Calculated properties

When one Ne atom in amorphous SiOCN with 11% H (modelled as Si40O40N18C10H14) (at one cell's bottleneck, in a ring of 9 Si, 1 C, 3 N and 5 O atoms, centred 2.07 Å from the nearest atom of the undisturbed glass, closest contact Ne to H 2.28 Å, at the transition state) is calculated with r2SCAN+rVV10 (remark: the glass is a bond-switching model), the largest harmonic wavenumber of the guest species with the host immobilized is 250 1/cm and the guest harm. vib. freq. (2nd highest, glass fixed) is 110 1/cm. When one CO2 molecule in hydrogenated amorphous silicon carbide (SiC:H) with 42% H (modelled as Si40C44H60) (at one cell's bottleneck, in a ring of 9 Si and 9 C atoms, centred 1.19 Å from the nearest atom of the undisturbed glass, closest contact C to H 1.90 Å, at the transition state) is calculated with r2SCAN+rVV10 (remark: the glass is a bond-switching model; for the intact gas, which may also react with the glass), the largest harmonic wavenumber of the guest species with the host immobilized is 2390 1/cm, the guest harm. vib. freq. (2nd highest, glass fixed) is 1330 1/cm, the harmonic wavenumber ν̃ of the 3rd highest guest mode in a rigid glass matrix is 580 1/cm, the 4th highest harmonic frequency from the guest-only partial Hessian is 530 1/cm, the 5th highest harmonic frequency from the guest-only partial Hessian is 300 1/cm and the 6th highest harmonic frequency from the guest-only partial Hessian is 280 1/cm. When one Ne atom in glassy SiO₂ of low density (static, min.-energy site, 1 cell, d(center–nearest atom) = 3.07 Å in pristine glass, min. contact d(Ne···O) = 3.08 Å) is calculated with r2SCAN+rVV10 (remark: the glass is a bond-switching model), the largest harmonic wavenumber of the guest species with the host immobilized is 70 1/cm and the guest harm. vib. freq. (2nd highest, glass fixed) is 40 1/cm. We ran r2SCAN+rVV10 on one H2O molecule in x = 1.75 composition of a-SiOₓ modeled by Si₄₀O₇₀ (single-cell bottleneck in a ring containing 7 silicon and 5 oxygen atoms, center-to-nearest-atom distance 1.97 Å in the pristine glass, closest approach 2.16 Å between H and O, evaluated at the transition state) (remark: the glass is a bond-switching model) and found that its largest harmonic wavenumber of the guest species with the host immobilized is 3830 1/cm, its guest harm. vib. freq. (2nd highest, glass fixed) is 3740 1/cm, its harmonic wavenumber ν̃ of the 3rd highest guest mode in a rigid glass matrix is 1620 1/cm, its 4th highest harmonic frequency from the guest-only partial Hessian is 470 1/cm, its 5th highest harmonic frequency from the guest-only partial Hessian is 390 1/cm and its 6th highest harmonic frequency from the guest-only partial Hessian is 370 1/cm. We ran r2SCAN+rVV10 on one H2O molecule in FSG (SiOF) with 7 at.% F (modeled as Si₃₆F₈O₆₈) (static, min.-energy site, 1 cell, d(center–nearest atom) = 2.85 Å in pristine glass, min. contact d(H···F) = 1.93 Å) (remark: the glass is a bond-switching model) and found that its largest harmonic wavenumber of the guest species with the host immobilized is 3840 1/cm, its guest harm. vib. freq. (2nd highest, glass fixed) is 3740 1/cm, its harmonic wavenumber ν̃ of the 3rd highest guest mode in a rigid glass matrix is 1620 1/cm, its 4th highest harmonic frequency from the guest-only partial Hessian is 380 1/cm, its 5th highest harmonic frequency from the guest-only partial Hessian is 350 1/cm and its 6th highest harmonic frequency from the guest-only partial Hessian is 280 1/cm. We ran r2SCAN+rVV10 on one H2O molecule in Si₄O₅N₂ in the amorphous state (static, min.-energy site, 1 cell, d(center–nearest atom) = 2.36 Å in pristine glass, min. contact d(H···O) = 1.34 Å) (remark: a learned potential made the glass; bonds of the glass change; for the intact gas, which may also react with the glass) and found that its largest harmonic wavenumber of the guest species with the host immobilized is 3250 1/cm, its guest harm. vib. freq. (2nd highest, glass fixed) is 1970 1/cm, its harmonic wavenumber ν̃ of the 3rd highest guest mode in a rigid glass matrix is 1600 1/cm, its 4th highest harmonic frequency from the guest-only partial Hessian is 1080 1/cm, its 5th highest harmonic frequency from the guest-only partial Hessian is 1030 1/cm and its 6th highest harmonic frequency from the guest-only partial Hessian is 730 1/cm. We ran r2SCAN+rVV10 on one CO molecule in a-Si:H (10% H, H₁₂Si₁₀₈ cell) (static, min.-energy site, 1 cell, d(center–nearest atom) = 2.34 Å in pristine glass, min. contact d(C···H) = 2.35 Å) (remark: a learned potential made the glass; for the intact gas, which may also react with the glass) and found that its largest harmonic wavenumber of the guest species with the host immobilized is 2100 1/cm, its guest harm. vib. freq. (2nd highest, glass fixed) is 170 1/cm, its harmonic wavenumber ν̃ of the 3rd highest guest mode in a rigid glass matrix is 160 1/cm, its 4th highest harmonic frequency from the guest-only partial Hessian is 110 1/cm, its 5th highest harmonic frequency from the guest-only partial Hessian is 90 1/cm and its 6th highest harmonic frequency from the guest-only partial Hessian is 60 1/cm. We ran r2SCAN+rVV10 on one NH3 molecule in amorphous sp²-BN (static, min.-energy site, 1 cell, d(center–nearest atom) = 2.02 Å in pristine glass, min. contact d(N···B) = 1.62 Å) (remark: the glass is a bond-switching model; for the intact gas, which may also react with the glass) and found that its largest harmonic wavenumber of the guest species with the host immobilized is 3480 1/cm, its guest harm. vib. freq. (2nd highest, glass fixed) is 3410 1/cm, its harmonic wavenumber ν̃ of the 3rd highest guest mode in a rigid glass matrix is 3310 1/cm, its 4th highest harmonic frequency from the guest-only partial Hessian is 1630 1/cm, its 5th highest harmonic frequency from the guest-only partial Hessian is 1570 1/cm and its 6th highest harmonic frequency from the guest-only partial Hessian is 1340 1/cm. When one NH3 molecule in amorphous hydrogenated carbon (a-C:H) containing 36 at.% hydrogen (C₉₆H₅₄ model) (most stable site in a single supercell, center 2.6 Å from the nearest unperturbed host atom, shortest guest–host distance d(H–H) = 2.43 Å, static) is calculated with r2SCAN+rVV10 (remark: the glass is a bond-switching model; for the intact gas, which may also react with the glass), the largest harmonic wavenumber of the guest species with the host immobilized is 3530 1/cm, the guest harm. vib. freq. (2nd highest, glass fixed) is 3510 1/cm, the harmonic wavenumber ν̃ of the 3rd highest guest mode in a rigid glass matrix is 3390 1/cm, the 4th highest harmonic frequency from the guest-only partial Hessian is 1640 1/cm, the 5th highest harmonic frequency from the guest-only partial Hessian is 1630 1/cm and the 6th highest harmonic frequency from the guest-only partial Hessian is 1050 1/cm. We ran r2SCAN+rVV10 on one Ar atom in BPSG dielectric containing three boron and two phosphorus atoms per 14 silicon atoms (represented by Si₂₈B₆P₄O₇₅) (at one cell's bottleneck, in a ring of 7 Si, 1 B and 8 O atoms, centred 1.64 Å from the nearest atom of the undisturbed glass, closest contact Ar to B 2.52 Å, at the transition state) (remark: the glass is a bond-switching model) and found that its largest harmonic wavenumber of the guest species with the host immobilized is 260 1/cm and its guest harm. vib. freq. (2nd highest, glass fixed) is 120 1/cm. We ran r2SCAN+rVV10 on one He atom in Si₂₇C₁₈O₄₅H₅₄ model of organosilicate glass (SiCOH) with a methyl-to-silicon ratio of 2:3 (transition structure at the bottleneck site of one cell, centred 1.48 Å from the nearest atom of the original gas-free glass, encircled by 13 Si and 13 O ring atoms, nearest contact helium to hydrogen at 2.21 Å) (remark: the glass is a bond-switching model) and found that its largest harmonic wavenumber of the guest species with the host immobilized is 290 1/cm and its guest harm. vib. freq. (2nd highest, glass fixed) is 130 1/cm. We ran r2SCAN+rVV10 on one HCl molecule in CH₂-bridged OSG (SiCOH) with CH₂ at 25% of the bridging sites (modeled as Si₃₂C₁₆O₄₈H₃₂) (transition-state structure in a ring of 9 Si, 3 C and 6 O atoms at the bottleneck of a single cell, with a closest contact of 1.87 Å (H–O), centered 2.11 Å from the nearest atom in the unperturbed amorphous network) (remark: the glass is a bond-switching model; the top is approximate, as no saddle converged) and found that its largest harmonic wavenumber of the guest species with the host immobilized is 2680 1/cm, its guest harm. vib. freq. (2nd highest, glass fixed) is 600 1/cm, its harmonic wavenumber ν̃ of the 3rd highest guest mode in a rigid glass matrix is 350 1/cm, its 4th highest harmonic frequency from the guest-only partial Hessian is 200 1/cm and its 5th highest harmonic frequency from the guest-only partial Hessian is 110 1/cm.